Simulation summary

* M-yttrium orthotantalate, cadmium replacing tantalum (CdTa), 1 in every 4 substituted: DFT-LDA (remark: doubtful: it includes the strain energy of another functional's geometry) substitutional energy 12.81 eV
* Sn2GaAu7Sb2 (I4/mmm): r2SCAN meta-GGA unit-cell edge length a 4.101 Å, length of lattice vector c 32.39 Å
* Zn3HgS3Te (P3m1), phosphorus replacing sulfur (PS) (next to 3 Hg and 1 Zn), 1 in every 12 substituted: GAM substitutional energy 1.21 eV
* In2Ti(100) (Cmmm), 6.3 Å thick: r2SCAN+SOC near-Fermi-level density of states (DOS, window half-width ≈ 0.2 eV) 0.799 states/eV per atom
* Pt3NaO4 (Pm-3n), manganese replacing platinum (MnPt), 1 in every 12 substituted: r2SCAN meta-GGA unit-cell edge length a 5.685 Å, mean distance between the dopant and its 4 nearest neighbours 1.936 Å, relative change in volume per atom -0.770 %
* Mg2GeSi2O8 (C2/m), neutral germanium on the silicon site (GeSi), 26-atom simulation cell: HSE06 hybrid DFT theoretical largest E_g near the Fermi energy 4.892 eV, theoretical occupied-unoccupied gap 4.892 eV
* CuNi3Sn2Sb (Cm), (010) surface, 6.0 Å film: r2SCAN meta-GGA work function Φ 4.56 eV
* CrW(001) (Imma), 12.8 Å thick: HSE06 hybrid DFT theoretical energy gap 0.00 eV
* Sn9Cu11CdAu3La6 (C222): r2SCAN+SOC near-Fermi-level density of states (DOS, window half-width ≈ 0.4 eV) 0.412 states/eV per atom
* CsRb3Mg4P4 (I4mm): HSE06 hybrid DFT theoretical energy gap 2.25 eV
* SrPbHf2O6 (Cm): HSE06 hybrid DFT E_form -2.98 eV atom⁻¹
* CdRb2F2Cl2(100) (I4/mmm), 6.9 Å thick: DFT (PBEsol) E_surf 0.28 J/m^2
* AuNbSe2 (P6_3/mmc): DFT (PBEsol) cell volume per atom 20.5 Å³ per atom
* Pd2CaSiP(100) (I4mm), 6.2 Å thick: DFT-LDA near-Fermi-level density of states (DOS, window half-width ≈ 0.2 eV) 0.508 states/eV per atom
* BaMgPH (P3m1): HSE06 hybrid DFT cell volume per atom 21.1 Å³ per atom
* Zr3Zn4Se (I4/mcm), Mg substituting for Zn, 1 in 16: PET-OMat-S (machine-learned potential) substitutional energy 0.69 eV